Simulation summary

Co diffusion along the coincidence interface of Cu(111) with two sheets of graphene, 12:13 coincidence cell, 16.1° rotation, graphene strained -1.5% and -1.5%; RPBE+D4 (remark: the same calculation in r2SCAN missed its lab check; an idealized interface); migration energy of the Co–vacancy pair on Cu sites along [-101] 0.96 eV; migration energy of the Co–vacancy pair on Cu sites along [1-21] 0.96 eV